First-principles data

* C1 Ge3 Si2 in P3m1, No. 156, (11-20) slab, 9.2 Å thin film: GGA-PBEsol surface energy 0.50 J/m²
* Ba1 S3 Y2 in P-3m1, No. 164, (10-10) slab, 13.8 Å thin film: GGA-PBEsol surface energy 1.32 J/m²
* Al1 Cu1 Pd2 in I4/mmm, No. 139, (100) slab, 8.0 Å thin film: GGA-PBEsol surface energy 1.86 J/m²
* Cu2 Ru3 Ta1 Ti4 in R3m, No. 160, (11-20) slab, 6.5 Å thin film: PET-OMAD-S (machine-learned potential) surface energy 1.99 J/m²
* C3 Ta2 V2 in C2/m, No. 12, (001) slab, 14.9 Å thin film: GGA-PBEsol surface energy 2.58 J/m²
* Ba3 C3 Ir1 N3 in P6_3/m, No. 176, (0001) slab, 5.7 Å thin film: LDA (remark: doubtful: it includes the strain energy of another functional's geometry) surface energy 0.70 J/m²
* Mg2Zn3SSe4 in Cm, (010) surface, 4.0 Å film: r²SCAN+SOC (remark: doubtful: it includes the strain energy of another functional's geometry) surface energy 0.40 J/m²
* Ga3 In2 Sb5 in I-4m2, No. 119, (100) slab, 8.9 Å thin film: GGA-PBEsol surface energy 0.49 J/m²